Calculations on the recoil ejection of H2O from the surface of initially bare amorphous HfO2, then with 7.5 HCl per nm² added (H2O launched outward along the normal with 0.671 eV, all its atoms at one velocity, no covalent anchoring, O sitting 0.14 Å lower than the highest atom, cell area 1.19 nm², 0 K, one run) with r2SCAN molecular dynamics (remark: may be off, as the trajectory didn't conserve energy well; a learned potential made the glass) yield a rise of the H2O (at 20.8 fs) of 0.53 Å, a rise of the H2O (at 43.3 fs) of 1.01 Å, a rise of the H2O (at 71.8 fs) of 1.51 Å and a rise of the H2O (at 104.8 fs) of 2.00 Å.